Simulation summary

tetragonal cadmium selenide in P4/nmm, #129 / HSEsol / calculated bandgap 1.65 eV [experiment: CdSe (hexagonal, P63mc): band gap = 1.74 eV]
monoclinic rubidium indium pyrophosphate in P2₁/c, #14 / DFT (r2SCAN) / E_form -2.39 eV atom⁻¹
AcCuS2 in Cmc21 / DFT (r2SCAN) / volume 22.2 Å^3/atom
hexagonal Ba1 Bi3 Mo3 in P6₃/m, #176 / DFT (r2SCAN) / volume 27.9 Å^3/atom
rhombohedral B9 Co1 N9 in R3m, #160 / DFT (r2SCAN) (remark: the magnetic order is undecided) / magnetic moment 0.13 μB per atom
cryolite-type sodium hexafluoroyttrate / DFT (r2SCAN) / E_form -3.52 eV atom⁻¹
triclinic H2 Mg8 O9 in P1̄, #2 / r2SCAN+rVV10 / volume 8.8 Å^3/atom
CrW3N6 in C2/m / DFT (r2SCAN) / E_form -0.56 eV atom⁻¹
orthorhombic Au1 K2 Sb1 in Cmcm, #63 / DFT (r2SCAN) / volume 33.9 Å^3/atom
trigonal F3 Hg1 Pb1 in P3̄m1, #164 / hybrid DFT (HSE06) / E_form -1.93 eV atom⁻¹
monoclinic MnO(OH)·H₂O in P2₁, #4 / r2SCAN+rVV10 / magnetic moment 0.00 μB per atom
Rb2As4O7 in C2 / DFT (r2SCAN) / E_form -1.49 eV atom⁻¹
NpPt2GeSi in P4/nmm / DFT (r2SCAN) / largest atomic magnetic moment 3.75 μ_B / magnetisation μ0M 0.00 T / absolute DOS spin polarization at EF 0.0 % / energy of the lowest non-ferromagnetic order relative to the ferromagnetic state -9 meV per magnetic atom
NaBaSb in P63/mmc / HSEsol / magnetic moment 0.00 μB per atom
cubic sodium tetrafluoroborate in F4̄3m, #216 / DFT (PBE) / E_form -2.78 eV atom⁻¹ [experiment: NaBF4 (Cmcm): formation enthalpy = -1844.7 kJ/mol (298 K)]
orthorhombic Cu1 Mn2 Na1 S3 in Fmmm, #69 / DFT (PBE) / magnetic moment 0.00 μB per atom
Ni2TeO6 in P312 / DFT (PBE) / ρ_calc 6.00 g/cm^3 / E_compound − E_competing phases 42 meV atom⁻¹ / cohesive energy (E_coh) 4.16 eV atom⁻¹
cubic Br6 K2 Na1 Sc1 in Fm3̄m, #225 / r2SCAN+rVV10 / magnetic moment 0.00 μB per atom
cubic Mg1 N1 Na1 in P2₁3, #198 / DFT (r2SCAN) / E_form -0.39 eV atom⁻¹
orthorhombic tricobalt phosphide in Pnma, #62 / DFT (r2SCAN) / magnetic moment 0.88 μB per atom
tetragonal Co1 F7 Fe1 Rb1 in P4mm, #99 / DFT (r2SCAN) / volume 15.1 Å^3/atom
Na3PS4 in I-43m / DFT (r2SCAN) / magnetic moment 0.00 μB per atom
monoclinic Br4 Fe2 O1 in C2/m, #12 / r2SCAN+U+rVV10 / E_form -0.80 eV atom⁻¹
tetragonal B4 Zr1 in P4/mbm, #127 / DFT (r2SCAN) / calculated bandgap 0.00 eV